Calculated properties

We ran PBEsol on Pb replacing Al (14-fold site) in PtNi2Al3 intermetallic [No. 123] (1 out of 12) and found that its density of states within about 0.4 eV of the Fermi level is 0.400 states/eV per atom.